BiCm3Ru4O14 (No. 5) by r2SCAN meta-GGA → size of the spin moment μ_S per curium atom with spin-orbit interaction included 6.07 μ_B, Ru spin moment magnitude (with SOC) 1.11 μ_B
InPuO4 (Cmmm) by r2SCAN+U → formation energy per atom -2.52 eV/atom